First-principles data

We ran optB88-vdW on orthorhombic ScCuOS in Pmm2 (remark: doubtful: the gap is so narrow that the bands may be inverted) and found that its CBM effective mass is 0.71 m₀.
When In2GaAl3N6 in Cm (+1.5% biaxial strain in the (001) plane) is calculated with PBE+D3, the CBM effective mass is 0.18 m₀.